First-principles data

r2SCAN+rVV10 gives cubic Sc3AsTe3 (Pm-3m) (elements: metals) an energy cost of the most favourable interchange of two atoms of different species of 0.61 eV.